Sc-doped wurtzite GaN with Sc on 8.33% of cation sites, (0001) epitaxial film, 0% biaxial strain, alloy modeled by one Ga44Sc4N48 SQS
functional: r2SCAN meta-GGA
remark: not checked against measurements
squared thickness-mode coupling factor k_t²: 2.4 %